DFT results

Formula	Space group	System	Method	Remark	(+/2+) level relative to the valence band maximum [eV]	(+/2+) level's depth below the conduction band minimum [eV]
rutile germanium oxide	No. 136	osmium dopant on a germanium site (Os_Ge), spin magnetic moments of 0 and 1 μB in charge states +2 and +1, respectively	r2SCAN meta-GGA	this method missed its lab check	0.23	2.28